DFT results

Calculations on wolframite-type MnMoO4 (space group P2/c) with HSE06 hybrid DFT yield a magnetic moment per atom of 0.00 μ_B/atom.
Calculations on orthorhombic LaGaO3 (space group Pnma) with r²SCAN+rVV10 yield a magnetic moment per atom of 0.00 μ_B/atom.
Calculations on monoclinic Al4(P2S6)3 (space group #5) with HSE06+D3 yield a magnetic moment per atom of 0.00 μ_B/atom.
With r2SCAN meta-GGA, we obtain for tetragonal Nb2B (space group #140) a magnetic moment per atom of 0.00 μ_B/atom.
Calculations on monoclinic Sc3MoN4 (space group #13) with r²SCAN+rVV10 yield a magnetic moment per atom of 0.00 μ_B/atom.
With r²SCAN+U, we obtain for trigonal Ca24Co5ScO36 (space group #147) (remark: the magnetic order is undecided) a magnetic moment per atom of 0.09 μ_B/atom.
With r2SCAN meta-GGA, we obtain for orthorhombic BaZn2Al5 (space group #71) a magnetic moment per atom of 0.00 μ_B/atom.
Calculations on orthorhombic GeAsSe (space group #52) with HSE06+D3 yield a magnetic moment per atom of 0.00 μ_B/atom.
Calculations on hexagonal LaPt4B (space group #191) with r2SCAN meta-GGA yield a magnetic moment per atom of 0.00 μ_B/atom.
With r2SCAN meta-GGA, we obtain for triclinic Sb5Se5S2 (space group #1) a magnetic moment per atom of 0.00 μ_B/atom.
With r²SCAN+rVV10, we obtain for hexagonal GdZnSi (space group #187) a magnetic moment per atom of 2.46 μ_B/atom.
With vdW-DF-cx, we obtain for rhombohedral Pb3Te2Br2 (space group #166) a magnetic moment per atom of 0.00 μ_B/atom.
Calculations on triclinic ordered GeSe0.875S0.125 (space group #2) with r²SCAN+D4 yield a magnetic moment per atom of 0.00 μ_B/atom.
With r2SCAN meta-GGA, we obtain for hexagonal ordered Ti5Ge1.5Si1.5 (space group #189) a magnetic moment per atom of 0.00 μ_B/atom.
With r2SCAN meta-GGA, we obtain for monoclinic Ba4Sn2O (space group #11) a magnetic moment per atom of 0.00 μ_B/atom.
With r2SCAN meta-GGA, we obtain for monoclinic LiLa(CO3)2 (space group #15) a magnetic moment per atom of 0.00 μ_B/atom.
Calculations on orthorhombic VAs (space group #63) with r2SCAN meta-GGA yield a magnetic moment per atom of 0.00 μ_B/atom.
With r²SCANh, we obtain for monoclinic HfTi12Sn3O32 (space group #5) a magnetic moment per atom of 0.00 μ_B/atom.
Calculations on monoclinic Zr5As2Te4 (space group #12) with r²SCAN+rVV10 yield a magnetic moment per atom of 0.00 μ_B/atom.
Calculations on trigonal Ag18FeN6Se5O18 (space group #143) with r2SCAN meta-GGA (remark: the magnetic order is undecided) yield a magnetic moment per atom of 0.04 μ_B/atom.
Calculations on orthorhombic In2AlP3 (space group #44) with r²SCAN+rVV10 yield a magnetic moment per atom of 0.00 μ_B/atom.
Calculations on orthorhombic In5As3Se3 (space group #25) with HSE06 hybrid DFT yield a magnetic moment per atom of 0.00 μ_B/atom.
Calculations on tetragonal CrO(PO4) (space group #85) with r²SCAN+U+rVV10 yield a magnetic moment per atom of 0.14 μ_B/atom.
Calculations on rhombohedral Y4AgSe3 (space group #166) with r2SCAN meta-GGA yield a magnetic moment per atom of 0.00 μ_B/atom.
Calculations on cubic Mg2AuGa (space group #225) with r2SCAN meta-GGA yield a magnetic moment per atom of 0.00 μ_B/atom.
Calculations on monoclinic ordered SnSe0.75S0.25 (space group #6) with HSE06 hybrid DFT yield a magnetic moment per atom of 0.00 μ_B/atom.
With r2SCAN meta-GGA, we obtain for hexagonal Ba2NiSi3 (space group #189) a magnetic moment per atom of 0.00 μ_B/atom.
Calculations on WC-type ZrTe with DFT (PBEsol) yield a magnetic moment per atom of 0.00 μ_B/atom.
Calculations on WRu2Zn (space group Fm-3m) with r2SCAN meta-GGA yield a magnetic moment per atom of 0.00 μ_B/atom.
With r²SCAN+rVV10, we obtain for orthorhombic Ca5Zr3F22 (space group #18) a magnetic moment per atom of 0.00 μ_B/atom.
With r2SCAN meta-GGA, we obtain for Ta24W7Ge (space group Fm-3m) a magnetic moment per atom of 0.00 μ_B/atom.
With r²SCAN+rVV10, we obtain for Bi6SeO12 (space group R-3) a magnetic moment per atom of 0.00 μ_B/atom.